DFT results

| Compound | Space group | Functional | Volume [Å3/atom] |
|---|---|---|---|
| HfGeTiO6 | Imm2 | MACE-MPA-0 (machine-learned potential) | 10 |